Calculated properties

crystal	symmetry	method	refractive index at 589 nm (along a)	refractive index at 589 nm (along b)	refractive index at 589 nm (along c)
orthorhombic MnAgNa$_2$Cl$_5$	Cmc2$_1$, orthorhombic	r2SCAN+U shifted to the HSE06 gap	1.73	1.76	1.74